Simulation summary

[r2SCAN] Y2GeSiO7 (Cm): shortest distance from Ge to its first shell of neighbours = 1.734 Å, longest distance from Ge to its first shell of neighbours = 1.753 Å
[PBE+D3(BJ)] tetragonal WAs2 (I4/mmm): calculated band gap = 0.00 eV